Calculated properties

SevenNet-l3i5 (machine-learned potential) run on TiGaBr₆ (space group R-3) finished: bulk modulus B0 = 20 GPa
MACE-MPA-0 (machine-learned potential) run on CeBiO₂Te (space group P2₁/m) finished: bulk modulus B0 = 31 GPa
rev-vdW-DF2 run on ZnTeSe₂ (space group C2/m), with the lattice vectors of HgTeSe₂ finished: bulk modulus B0 = 12 GPa
PET-MAD-S 1.6 (machine-learned potential) run on In2SiSTe2 (space group P3m1) finished: bulk modulus B0 = 32 GPa